Computed values

With PBE, we obtain for an atomically thin sheet of SiGe5As3P3 a nearest-neighbor distance averaged over all atoms of 2.381 Å, a z_max − z_min of the atomic positions of 5.065 Å, a unit-cell parameter a of 3.715 Å, a b lattice parameter of 21.59 Å, an average distance d_avg from Ge to the 4 nearest atoms of 2.439 Å and an average distance d_avg from Si to the 4 nearest atoms of 2.392 Å.

With r2SCAN, we obtain for a Cr2In(101) slab in I4/mmm (8.6 Å film) (remark: doubtful) a nearest-neighbor distance averaged over all atoms of 2.357 Å, a geometric slab thickness excluding atomic radii of 6.790 Å and a min. internuclear distance of 2.116 Å.

Calculations on an atomically thin sheet of SnGeS2 with PBE yield a nearest-neighbor distance averaged over all atoms of 2.473 Å, a z_max − z_min of the atomic positions of 2.941 Å, a unit-cell parameter a of 5.797 Å, a b lattice parameter of 5.827 Å, an average distance d_avg from Ge to the 3 nearest atoms of 2.461 Å and an average distance d_avg from Sn to the 3 nearest atoms of 2.713 Å.

With PBE, we obtain for a hexagonal VB2(11-20) slab (9.0 Å film) a nearest-neighbor distance averaged over all atoms of 1.900 Å, a geometric slab thickness excluding atomic radii of 7.526 Å and a min. internuclear distance of 1.689 Å.

Calculations on the (001) surface of NbCrP in Pnma (3.7 Å film) with PBE yield a nearest-neighbor distance averaged over all atoms of 2.403 Å, a geometric slab thickness excluding atomic radii of 2.438 Å and a min. internuclear distance of 2.266 Å.

Calculations on an atomically thin sheet of SnSSe in Cm (2 layers) with r²SCAN+D3(BJ) yield a nearest-neighbor distance averaged over all atoms of 2.615 Å, a z_max − z_min of the atomic positions of 9.397 Å and an average layer-to-layer distance of 6.157 Å.

Calculations on a sheet of SnPtS2Se2 in P2/m (3 layers) with r²SCAN+D3(BJ) yield a nearest-neighbor distance averaged over all atoms of 2.466 Å, a z_max − z_min of the atomic positions of 14.45 Å and an average layer-to-layer distance of 5.786 Å.

With PBEsol, we obtain for a TiSiC2(11-20) slab in P3m1 (4.9 Å film) a nearest-neighbor distance averaged over all atoms of 1.868 Å, a geometric slab thickness excluding atomic radii of 3.471 Å and a min. internuclear distance of 1.796 Å.

Calculations on a Sc2ZnPb(110) slab in P4/mmm (9.8 Å film) with PBEsol yield a nearest-neighbor distance averaged over all atoms of 2.906 Å, a geometric slab thickness excluding atomic radii of 8.197 Å and a min. internuclear distance of 2.811 Å.

Calculations on an orthorhombic MnP(001) slab in Pnma (11.7 Å film) with PBE yield a nearest-neighbor distance averaged over all atoms of 2.271 Å, a geometric slab thickness excluding atomic radii of 10.94 Å and a min. internuclear distance of 2.251 Å.

Calculations on a rock-salt ZrC(001) slab (9.3 Å film) with PBEsol yield a nearest-neighbor distance averaged over all atoms of 2.284 Å, a geometric slab thickness excluding atomic radii of 6.984 Å and a min. internuclear distance of 2.238 Å.

Calculations on an AuAg3(001) slab in Pmmn (14.9 Å film) with PBEsol yield a nearest-neighbor distance averaged over all atoms of 2.828 Å, a geometric slab thickness excluding atomic radii of 13.73 Å and a min. internuclear distance of 2.778 Å.

Calculations on an IrCoSi2(001) slab in P2_1 (9.2 Å film) with PBE yield a nearest-neighbor distance averaged over all atoms of 2.359 Å, a geometric slab thickness excluding atomic radii of 7.566 Å and a min. internuclear distance of 2.301 Å.

Calculations on a Si3CGe2(11-20) slab in P3m1 (3.6 Å film) with PBEsol yield a nearest-neighbor distance averaged over all atoms of 2.083 Å, a geometric slab thickness excluding atomic radii of 2.802 Å and a min. internuclear distance of 1.806 Å.

Calculations on a thin film exposing the (10-10) face of TaMoN2 (about 7 Å thick, with As for the outermost N) with PBEsol yield a nearest-neighbor distance averaged over all atoms of 2.210 Å, a z_max − z_min of the atomic positions of 8.314 Å and a substituent–host NN distance in the slab of 2.670 Å.

With PBE, we obtain for the (110) surface of MnP-type MoAs in Pnma (8.9 Å film) a nearest-neighbor distance averaged over all atoms of 2.485 Å, a geometric slab thickness excluding atomic radii of 8.559 Å and a min. internuclear distance of 2.403 Å.

With PBE+D3(BJ), we obtain for an atomically thin sheet of V2CO2 in I-4m2 (1 layer) a nearest-neighbor distance averaged over all atoms of 1.819 Å, a z_max − z_min of the atomic positions of 4.214 Å and a unit-cell parameter a of 3.079 Å.

Calculations on the (010) surface of Hg4S2SeTe in Cm (4.3 Å film) with PBEsol yield a nearest-neighbor distance averaged over all atoms of 2.523 Å, a geometric slab thickness excluding atomic radii of 3.194 Å and a min. internuclear distance of 2.461 Å.

Calculations on an atomically thin sheet of MoSSe in P3m1 (3 layers) with r²SCAN+D3(BJ) yield a nearest-neighbor distance averaged over all atoms of 2.445 Å, a z_max − z_min of the atomic positions of 15.93 Å and an average layer-to-layer distance of 6.359 Å.

Calculations on the (010) surface of PbSi2Ge3 in Imm2 (6.1 Å film) with PBEsol yield a nearest-neighbor distance averaged over all atoms of 2.466 Å, a geometric slab thickness excluding atomic radii of 5.119 Å and a min. internuclear distance of 2.358 Å.

Calculations on an atomically thin sheet of GaTe in R3m (4 layers) with PBE+D3(BJ) yield a nearest-neighbor distance averaged over all atoms of 2.562 Å, a z_max − z_min of the atomic positions of 29.90 Å and an average layer-to-layer distance of 8.298 Å.

With PBE, we obtain for a B1 KI(001) slab (18.0 Å film) a nearest-neighbor distance averaged over all atoms of 3.568 Å, a geometric slab thickness excluding atomic radii of 14.46 Å and a min. internuclear distance of 3.530 Å.

With PBE, we obtain for the (10-10) surface of Fe2Ni in P-3m1 (3.5 Å film) a nearest-neighbor distance averaged over all atoms of 2.323 Å, a geometric slab thickness excluding atomic radii of 2.167 Å and a min. internuclear distance of 2.248 Å.

Calculations on the (100) surface of Ga2BAs3 in Imm2 (5.7 Å film) with PBE yield a nearest-neighbor distance averaged over all atoms of 2.219 Å, a geometric slab thickness excluding atomic radii of 4.378 Å and a min. internuclear distance of 2.043 Å.